tetragonal NbP (I4_1md), freestanding 0.66-nm-thick (112)-oriented thin film, Nb-terminated upper face, dissimilar lower face, 6 atomic layers by DFT-r2SCAN (remark: magnetic here, unlike the bulk, perhaps spuriously; functionals differ widely on its moments) => DOS at EF 0.345 states/(eV atom)
Ir (Fm-3m), free-standing 0.81 nm diameter [111] nanowire, 24 atoms per repeat by PBEsol + non-self-consistent spin-orbit coupling on rescaled r2SCAN geometries (remark: functionals differ widely on its moments) => DOS at EF 1.56 states/(eV atom)
hexagonal Os (P6_3/mmc), freestanding [0001]-oriented nanowire, 1 nm in diameter,, 24-atom repeat unit by DFT-r2SCAN (remark: magnetic here, unlike the bulk, perhaps spuriously; functionals differ widely on its moments) => DOS at EF 0.954 states/(eV atom)
cubic Pt (Fm-3m), freestanding [110]-oriented nanowire, 0.64 nm in diameter,, 6-atom repeat unit by r2SCAN on rescaled PBEsol geometries => DOS at EF 1.25 states/(eV atom)
tetragonal TaAs (I4_1md), freestanding [110]-oriented nanowire, 1.28 nm in diameter,, 36-atom Ta18As18 repeat unit by PBEsol + non-self-consistent spin-orbit coupling on rescaled r2SCAN geometries (remark: partly reconstructed from the ideal cut) => DOS at EF 0.503 states/(eV atom)
cubic AlRu (Pm-3m), freestanding 0.78-nm-thick (111)-oriented thin film, 9 atomic layers thick, Al-terminated top and bottom, top side covered with 6.5 ordered F adatoms per nm² by PBEsol on rescaled r2SCAN geometries => density of states at the Fermi energy per conductor atom 0.624 states/(eV atom)
cubic RuSi (Pm-3m), freestanding 0.73-nm-thick (100)-oriented thin film, 5 atomic layers, symmetric Si termination by RPBE on rescaled r2SCAN geometries => DOS at EF 0.718 states/(eV atom)
IrSi (Pnma), randomly placed Si vacancies, 3.0 per 100 lattice sites, or 6% of the Si sites by LDA on PBEsol geometries (remark: a cell changed shape, which a film might not allow) => DOS at EF 0.25 states/(eV atom)